{"formula": "NbW4", "sg": "C2/m", "xc": "DFT-r2SCAN", "reflectance at 450 nm [%]": 53, "reflectance at 550 nm [%]": 54, "reflectance at 633 nm [%]": 58, "reflectance at 650 nm [%]": 59}
{"formula": "RhV3Te8", "sg": "C2/m", "xc": "r2SCAN+rVV10", "magnetic moment per atom [Bohr magnetons per atom]": 0.00}